DFT results

Al(CH<sub>3</sub>)<sub>2</sub>Cl<sub>2</sub> adsorbed on Al/Cu-terminated η2-CuAl(001) (axes b < c < a) | r2SCAN+rVV10//rev-vdW-DF2 (remark: the same calculation in rev-vdW-DF2 missed its lab check; some starts fell apart, so it may be short-lived) | formation energy relative to Al(s), CH<sub>4</sub>(g), HCl(g) and H<sub>2</sub>(g): -3.16 eV
O_i near the Al<sub>2</sub>O<sub>3</sub>/Al<sub>0.25</sub>Ga<sub>0.75</sub>N(0001) interface, 0.5 Å into the Al0.25Ga0.75N from interface 1, the Ga face, (0001), of Al0.25Ga0.75N against Al2O3, bonded to 1 Al + 3 Ga at charge +2, bonded to 1 Al + 2 Ga at charge -2, Fermi level at the VBM of Al0.25Ga0.75N, against O2 molecules | HSE06 (remark: one site in one model; not checked against measurements) | formation energy for a defect charge of 0: 0.69 eV